[G₀W₀@r²SCAN, with spin-orbit coupling where it matters, averaged at 300 K, over all directions] tetragonal AgIn2AsS2 (I-4m2): G0W0 avg. electron mass m* = 0.096 m₀
[G₀W₀@r²SCAN, with spin-orbit coupling where it matters, averaged at 300 K, over all directions] monoclinic Ag2SiF6 (silver fluorosilicate) (C2/m): G0W0 avg. electron mass m* = 0.547 m₀
[G₀W₀@r²SCAN, with spin-orbit coupling where it matters, averaged at 300 K, over all directions] orthorhombic Ba2In2O5 (barium indate) (Ima2): G0W0 avg. electron mass m* = 0.27 m₀
[G₀W₀@r²SCAN, with spin-orbit coupling where it matters, averaged at 300 K, over all directions] orthorhombic ordered Ba0.5Ca0.5ZrO3 (Imm2): G0W0 avg. electron mass m* = 0.848 m₀